First-principles data

compound	case	method	remark	core-level O 1s binding energy (from the vacuum level of the adsorbate-free surface, calibrated to one measured line) [eV]	core-level O 1s binding-energy shift (relative to the substrate's own line) [eV]
α-cristobalite SiO2(101) with 4.9 single silanols per nm²	surface O atom (bonded to Si, and to Si of the adsorbate; 0.4 Å below the adsorbate-free surface's top heavy atom) beside the adsorbed product of the step O-H* + SiMe3Cl → O-SiMe2Cl* + CH4, coverage 0.61 per nm²	HSE06 ΔSCF on r2SCAN+rVV10 geometries	its lab check passed, but had no case like this; the product may have lower forms	537.92	-0.03